Simulation summary

With r2SCAN, we obtain for Pd₂Si (palladium silicide) (space group Fm3̄m) an E_f of -0.6 eV/atom. When Pd2Si (P-62m) is measured, the formation enthalpy is -240 kJ/mol (298 K).

With PET-MAD-S 1.6 (machine-learned potential), we obtain for ordered Sn₀.₅Ge₀.₅ (space group P6₃/mmc) an E_f of 0.3 eV/atom.

With LDA, we obtain for MoSTe₃W (space group P3̄m1) (remark: doubtful: it includes the strain energy of another functional's geometry) an E_f of -0.3 eV/atom.

With PET-OMat-S (machine-learned potential), we obtain for In2AlAs2Sb (space group Imm2) an E_f of -0.2 eV/atom.

With r2SCAN, we obtain for Zr2Nb3C2N3 (space group R3m) an E_f of -1.3 eV/atom.

With PBE, we obtain for Ge₂NiPd₂Si (space group P4̄m2) (remark: doubtful: it includes the strain energy of another functional's geometry) an E_f of -0.3 eV/atom.

Calculations on Cu₁₂SbSn₃ (space group Pmm2) with LAK (remark: doubtful: it includes the strain energy of another functional's geometry) yield an E_f of 0.1 eV/atom.

With LDA, we obtain for GaBN2 (space group Aem2) (remark: doubtful: it includes the strain energy of another functional's geometry) an E_f of -1.0 eV/atom.